Simulation summary

With DFT (r2SCAN), we obtain for a (110) slab of tetragonal HgGeSb2 (I-42d) (6.7 Å thick) a mean distance to the closest neighbouring atom of 2.656 Å, a separation of the film's two opposite outermost atomic planes of 5.300 Å and a minimum atomic pair distance r_min of 2.572 Å.
Calculations on a (110) slab of orthorhombic Cu2CdSiS2Se2 (Fmm2) (11.1 Å thick) with DFT (r2SCAN) yield a mean distance to the closest neighbouring atom of 2.264 Å, a separation of the film's two opposite outermost atomic planes of 10.88 Å and a minimum atomic pair distance r_min of 2.043 Å.
With DFT (r2SCAN), we obtain for a (101) slab of tetragonal Nb4GaGe (P4/mcc) (4.0 Å thick) a mean distance to the closest neighbouring atom of 2.542 Å, a separation of the film's two opposite outermost atomic planes of 2.756 Å and a minimum atomic pair distance r_min of 2.456 Å.
With DFT (r2SCAN), we obtain for a (001) slab of orthorhombic BaPdZn2 (Cmcm) (3.8 Å thick) a mean distance to the closest neighbouring atom of 2.694 Å, a separation of the film's two opposite outermost atomic planes of 2.603 Å and a minimum atomic pair distance r_min of 2.546 Å.
Calculations on the (010) surface of Ag2AlTe3 (Cc) (6.6 Å film) with DFT (r2SCAN) yield a mean distance to the closest neighbouring atom of 2.628 Å, a separation of the film's two opposite outermost atomic planes of 5.080 Å and a minimum atomic pair distance r_min of 2.569 Å.
Calculations on a (10-10) slab of hexagonal Mg3Sc3CuGe2 (P-62m) (12.1 Å thick) with DFT (r2SCAN) yield a mean distance to the closest neighbouring atom of 2.706 Å, a separation of the film's two opposite outermost atomic planes of 10.70 Å and a minimum atomic pair distance r_min of 2.626 Å.
With DFT (r2SCAN), we obtain for a (100) slab of tetragonal IrNiSi (P4/nmm) (12.2 Å thick) a mean distance to the closest neighbouring atom of 2.325 Å, a separation of the film's two opposite outermost atomic planes of 10.60 Å and a minimum atomic pair distance r_min of 2.294 Å.
Calculations on a nanosheet of monoclinic CoCl3 (C2/m) (layer count 2) with r2SCAN+rVV10 yield a mean distance to the closest neighbouring atom of 2.238 Å, a distance between the outermost atomic planes of 8.195 Å and an average spacing between adjacent layers of 5.663 Å.
With DFT (r2SCAN), we obtain for a (11-20) slab of hexagonal Hf2PbC (P63/mmc) (6.7 Å thick) a mean distance to the closest neighbouring atom of 2.395 Å, a separation of the film's two opposite outermost atomic planes of 5.232 Å and a minimum atomic pair distance r_min of 2.137 Å.
With DFT (r2SCAN), we obtain for a (100) slab of tetragonal Mg2LaZn2 (I4/mmm) (4.3 Å thick) a mean distance to the closest neighbouring atom of 2.718 Å, a separation of the film's two opposite outermost atomic planes of 2.220 Å and a minimum atomic pair distance r_min of 2.499 Å.
With DFT (r2SCAN), we obtain for the (11-20) surface of ScZrPSe (R3m) (3.7 Å film) a mean distance to the closest neighbouring atom of 2.507 Å, a separation of the film's two opposite outermost atomic planes of 2.548 Å and a minimum atomic pair distance r_min of 2.457 Å.
Calculations on the (10-10) surface of Sc4RuCu2Ga (R-3m) (5.3 Å film) with DFT (r2SCAN) yield a mean distance to the closest neighbouring atom of 2.619 Å, a separation of the film's two opposite outermost atomic planes of 4.346 Å and a minimum atomic pair distance r_min of 2.533 Å.
Calculations on the (010) surface of Ba6PN2 (C2/m) (4.1 Å film) with DFT (r2SCAN) yield a mean distance to the closest neighbouring atom of 2.539 Å, a separation of the film's two opposite outermost atomic planes of 2.949 Å and a minimum atomic pair distance r_min of 2.471 Å.
Calculations on the (11-20) surface of CaVB4 (P6/mmm) (4.5 Å film) with DFT (r2SCAN) yield a mean distance to the closest neighbouring atom of 1.970 Å, a separation of the film's two opposite outermost atomic planes of 4.028 Å and a minimum atomic pair distance r_min of 1.668 Å.
Calculations on a (10-10) slab of trigonal CdCo2F6 (P-31m) (17.9 Å thick) with hybrid DFT (HSE06) yield a mean distance to the closest neighbouring atom of 2.034 Å, a separation of the film's two opposite outermost atomic planes of 17.09 Å and a minimum atomic pair distance r_min of 1.891 Å.
Calculations on the (110) surface of Ta2Nb5 (I4/mmm) (9.3 Å film) with DFT (r2SCAN) yield a mean distance to the closest neighbouring atom of 2.754 Å, a separation of the film's two opposite outermost atomic planes of 6.886 Å and a minimum atomic pair distance r_min of 2.738 Å.
With DFT (PBEsol), we obtain for the (001) surface of Ti6TaCo5 (Immm) (18.9 Å film) a mean distance to the closest neighbouring atom of 2.499 Å, a separation of the film's two opposite outermost atomic planes of 16.89 Å and a minimum atomic pair distance r_min of 2.354 Å.
Calculations on a (11-20) slab of hexagonal Mn4ZnGaC2 (P-6m2) (7.1 Å thick) with DFT (PBEsol) yield a mean distance to the closest neighbouring atom of 2.054 Å, a separation of the film's two opposite outermost atomic planes of 5.723 Å and a minimum atomic pair distance r_min of 1.844 Å.
With HSE06+D3, we obtain for a sheet of InClBr2 (C2) (2 layers) a mean distance to the closest neighbouring atom of 2.612 Å, a distance between the outermost atomic planes of 9.638 Å and an average spacing between adjacent layers of 6.473 Å.
With DFT (PBEsol), we obtain for a (001) film of VFe2Pt2 (about 8 Å thick ({110} on the underlying tetragonal axes), with Pd for the outermost Pt) (remark: doubtful) a mean distance to the closest neighbouring atom of 2.532 Å, a distance between the outermost atomic planes of 7.478 Å and a distance from a substituent to the closest unsubstituted atom of the slab of 2.581 Å.
Calculations on a (010) slab of orthorhombic TiCoAl (Cmcm) (10.4 Å thick) with DFT (r2SCAN) yield a mean distance to the closest neighbouring atom of 2.466 Å, a separation of the film's two opposite outermost atomic planes of 8.240 Å and a minimum atomic pair distance r_min of 2.420 Å.
With DFT (r2SCAN), we obtain for a (101) slab of tetragonal CaZr4Zn5 (P4/mmm) (6.6 Å thick) a mean distance to the closest neighbouring atom of 2.815 Å, a separation of the film's two opposite outermost atomic planes of 5.822 Å and a minimum atomic pair distance r_min of 2.718 Å.
Calculations on a (010) slab of monoclinic InAl2As3 (Cc) (12.3 Å thick) with hybrid DFT (HSE06) yield a mean distance to the closest neighbouring atom of 2.472 Å, a separation of the film's two opposite outermost atomic planes of 10.71 Å and a minimum atomic pair distance r_min of 2.413 Å.
Calculations on a (311) surface slab of NiSi2 (approximately 15 Å thick, with Al on the outermost Si sites) with DFT (PBEsol) yield a mean distance to the closest neighbouring atom of 2.285 Å, a distance between the outermost atomic planes of 13.82 Å and a distance from a substituent to the closest unsubstituted atom of the slab of 2.384 Å.